the gas-phase DEA reaction SbH2(NiPr2) + e⁻ → SbH(NiPr2) + H⁻ was studied in r2SCAN-D4//ωB97X-D3(BJ) (remark: not checked against measurements), where its thermochemical onset at 0 K equals 1.80 eV.
Within CCSD(T)//ωB97X-D3(BJ), the gas-phase dissociative electron attachment e⁻ + CoCl2(SMe2) → CoCl(SMe2)⁻ (as loosely held pieces) + Cl (remark: not checked against measurements; a ground state's spin is unsure) is found to have a thermochemical onset at 0 K of 2.88 eV.
Within B2GP-PLYP-D3(BJ)//ωB97X-D3(BJ), the gas-phase dissociative ionization e⁻ + BMe2Ph → BMePh⁺ + CH3 + 2 e⁻ (remark: not checked against measurements) is found to have a thermochemical onset at 0 K of 10.01 eV.
the ion-pair channel of gas-phase W(CO)5(py) under electron impact, e⁻ + W(CO)5(py) → W(CO)5⁻ + C5H5N•⁺ + e⁻ (py: pyridine) was studied in PBE0-D3(BJ)//ωB97X-D3(BJ) (remark: not checked against measurements), where its thermochemical onset at 0 K equals 8.34 eV.
the gas-phase dissociative ionization e⁻ + Ni(MeCp)F → NiF + MeCp⁺ + 2 e⁻ was studied in CCSD(T)//ωB97X-D3(BJ) (remark: not checked against measurements; a ground state's spin is unsure), where its thermochemical onset at 0 K equals 12.07 eV.
Within r2SCAN-D4//ωB97X-D3(BJ), the gas-phase dissociative electron attachment e⁻ + IrCp(NCMe) → IrCp⁻ + MeCN (NCMe: acetonitrile) (remark: not checked against measurements) is found to have a thermochemical onset at 0 K of 1.99 eV.
Within CCSD(T)//ωB97X-D3(BJ), the gas-phase dissociative ionization e⁻ + GaF3(NHMe2) → GaF3 + HNMe2⁺ + 2 e⁻ (remark: not checked against measurements) is found to have a thermochemical onset at 0 K of 10.19 eV.
Within PBE0-D3(BJ)//ωB97X-D3(BJ), the gas-phase dissociative ionization e⁻ + Ru(CO)3(NCMe) → Ru(CO)2(NCMe)⁺ (rearranged) + CO + 2 e⁻ (NCMe: acetonitrile) (remark: not checked against measurements) is found to have a thermochemical onset at 0 K of 8.13 eV.
Within B2GP-PLYP-D3(BJ)//ωB97X-D3(BJ), the gas-phase dissociative electron attachment e⁻ + CoCp(CO)(thf) → Co(CO)(thf) + Cp⁻ (thf: tetrahydrofuran) (remark: not checked against measurements; a ground state's spin is unsure; spin-contaminated; an electronic state is unsure) is found to have a thermochemical onset at 0 K of 1.09 eV.
the gas-phase dissociative ionization e⁻ + Ta(NEt)Br3 → Ta(NEt)Br2⁺ + Br + 2 e⁻ was studied in CCSD(T)//ωB97X-D3(BJ) (remark: not checked against measurements), where its thermochemical onset at 0 K equals 11.84 eV.
Within ωB97M-V//ωB97X-D3(BJ), the gas-phase dissociative ionization e⁻ + LaEt2(NH2) → LaEt2 + NH2⁺ + 2 e⁻ (remark: not checked against measurements) is found to have a thermochemical onset at 0 K of 15.29 eV.
Within CCSD(T)//ωB97X-D3(BJ), the gas-phase dissociative ionization e⁻ + Te(NHMe)(NEtMe) → Te(NEtMe) + NHMe⁺ (rearranged) + 2 e⁻ (remark: not checked against measurements) is found to have a thermochemical onset at 0 K of 8.00 eV.